First-principles data

crystal; system; method; remark; E(0/-2) − E_V, with E_V of amorphous In2O3 [eV]
interstitial O near the a-HfO2/a-In2O3 interface; 3.4 Å into the amorphous HfO2 from interface 2, bonded to 3 Hf + 1 O at charge 0, bonded to 3 Hf at charge -2; TASK; "one site in one model; its depth differs with its charge; the same calculation in HSE06 missed its lab check"; 1.52